1. a free-standing (101) film of 6 cation layers cut from anatase (I41/amd) TiO2, 2×1 cell, bare, doped with 1 Hf for Ti per 39 Å² cell, dopants in the outermost cation layer: r²SCAN+rVV10 (remark: not checked against measurements) mean change on doping in the bond vectors of cation layer 1, counted from the face near the dopants 0.10 Å, mean change on doping in the bond vectors of cation layer 2, counted from the face near the dopants 0.04 Å, mean change on doping in the bond vectors of cation layer 3, counted from the face near the dopants 0.02 Å, mean change on doping in the bond vectors of cation layer 4, counted from the face near the dopants 0.01 Å, mean change on doping in the bond vectors of cation layer 5, counted from the face near the dopants 0.00 Å, mean change on doping in the bond vectors of cation layer 6, counted from the face near the dopants 0.00 Å
2. isolated slab with 6 metal-atom layers built from bulk P42/nmc Hf0.5Zr0.5O2 in the (101) orientation, indexed on a 3.6 × 3.6 × 5.2 Å cell, Hf and Zr in alternate planes, bare, doped with 1 N for O and 1 F for O per 45 Å² cell, dopants in the second cation layer: r²SCAN+rVV10 (remark: not checked against measurements; the doped film is only metastable) mean change on doping in the bond vectors of cation layer 1, counted from the face near the dopants 0.49 Å, mean change on doping in the bond vectors of cation layer 2, counted from the face near the dopants 0.46 Å, mean change on doping in the bond vectors of cation layer 3, counted from the face near the dopants 0.27 Å, mean change on doping in the bond vectors of cation layer 4, counted from the face near the dopants 0.13 Å, mean change on doping in the bond vectors of cation layer 5, counted from the face near the dopants 0.05 Å, mean change on doping in the bond vectors of cation layer 6, counted from the face near the dopants 0.05 Å
3. isolated slab with 6 metal-atom layers built from bulk P42/nmc Hf0.5Zr0.5O2 in the (101) orientation, indexed on a 3.6 × 3.6 × 5.2 Å cell, Hf and Zr in alternate planes, bare, doped with 1 Si for Hf per 45 Å² cell, dopants in the middle layers: r²SCAN+rVV10 (remark: not checked against measurements) mean change on doping in the bond vectors of cation layer 1, counted from the surface, mean of both faces 0.12 Å, mean change on doping in the bond vectors of cation layer 2, counted from the surface, mean of both faces 0.17 Å, mean change on doping in the bond vectors of cation layer 3, counted from the surface, mean of both faces 0.27 Å
4. isolated slab with 6 metal-atom layers built from bulk P42/nmc ZrO2 in the (101) orientation, 2 Y on Zr sites and 1 O vacancy per 45 Å² cell, dopants in the innermost layers, clean surfaces, indices of the 3.6 × 3.6 × 5.2 Å bulk cell: r²SCAN+rVV10 (remark: not checked against measurements; the doped film is only metastable) mean change on doping in the bond vectors of cation layer 1, counted from the surface, mean of both faces 0.13 Å, mean change on doping in the bond vectors of cation layer 2, counted from the surface, mean of both faces 0.14 Å, mean change on doping in the bond vectors of cation layer 3, counted from the surface, mean of both faces 0.36 Å
5. a free-standing (101) film of 6 cation layers cut from anatase (I41/amd) TiO2, 2×1 cell, bare, doped with 1 Be for Ti and 1 O vacancy per 39 Å² cell, dopants in the outermost cation layer: r²SCAN+rVV10 (remark: not checked against measurements) mean change on doping in the bond vectors of cation layer 1, counted from the face near the dopants 0.47 Å, mean change on doping in the bond vectors of cation layer 2, counted from the face near the dopants 0.11 Å, mean change on doping in the bond vectors of cation layer 3, counted from the face near the dopants 0.05 Å, mean change on doping in the bond vectors of cation layer 4, counted from the face near the dopants 0.02 Å, mean change on doping in the bond vectors of cation layer 5, counted from the face near the dopants 0.01 Å, mean change on doping in the bond vectors of cation layer 6, counted from the face near the dopants 0.01 Å
6. a free-standing (100) film of 6 cation layers cut from polar orthorhombic (Pca21) ZrO2, polar axis c, 1×2 cell, bare, doped with 1 Ce for Zr per 51 Å² cell, dopants in the outermost cation layer: r²SCAN+rVV10 (remark: not checked against measurements) mean change on doping in the bond vectors of cation layer 1, counted from the face near the dopants 0.56 Å, mean change on doping in the bond vectors of cation layer 2, counted from the face near the dopants 0.22 Å, mean change on doping in the bond vectors of cation layer 3, counted from the face near the dopants 0.05 Å, mean change on doping in the bond vectors of cation layer 4, counted from the face near the dopants 0.02 Å, mean change on doping in the bond vectors of cation layer 5, counted from the face near the dopants 0.01 Å, mean change on doping in the bond vectors of cation layer 6, counted from the face near the dopants 0.01 Å
7. free-standing (111) slab of polar orthorhombic (Pca21) ZrO2 with 6 cation layers, polar axis c, with 1 × (OH⁻ added on the positive face and H⁺ added on the negative face), doped with 1 Al for Zr and 1 interstitial H per 46 Å² cell, dopants in the outermost cation layer at the polarization's positive face: r²SCAN+rVV10 (remark: not checked against measurements) layer-resolved mean bond-vector change on doping, cation layer 1 from the positive polar surface 0.35 Å, layer-resolved mean bond-vector change on doping, cation layer 2 from the positive polar surface 0.05 Å, layer-resolved mean bond-vector change on doping, cation layer 3 from the positive polar surface 0.01 Å, layer-resolved mean bond-vector change on doping, cation layer 4 from the positive polar surface 0.00 Å, layer-resolved mean bond-vector change on doping, cation layer 5 from the positive polar surface 0.00 Å, layer-resolved mean bond-vector change on doping, cation layer 6 from the positive polar surface 0.00 Å
8. free-standing wurtzite (P6_3mc) GaN(0001) slab with 7 cation layers, 2×2 cell (35 Å²), OH⁻ on the +P face and H⁺ on the −P face, 3 each, 1 In-for-Ga substitution(s) in the outermost cation layer at the +P surface: r²SCAN+rVV10 (remark: not checked against measurements) layer-resolved mean bond-vector change on doping, cation layer 1 from the positive polar surface 0.13 Å, layer-resolved mean bond-vector change on doping, cation layer 2 from the positive polar surface 0.03 Å, layer-resolved mean bond-vector change on doping, cation layer 3 from the positive polar surface 0.01 Å, layer-resolved mean bond-vector change on doping, cation layer 4 from the positive polar surface 0.00 Å, layer-resolved mean bond-vector change on doping, cation layer 5 from the positive polar surface 0.00 Å, layer-resolved mean bond-vector change on doping, cation layer 6 from the positive polar surface 0.00 Å